GeO₇Sc₂Si (space group Cm, monoclinic) by SevenNet-0+D3(BJ) (machine-learned potential) → E_form -3.0 eV per atom
HfNb₂O₈V (space group P2/m, monoclinic) by PET-OMat-S (machine-learned potential) → atomic volume 12 Å³/atom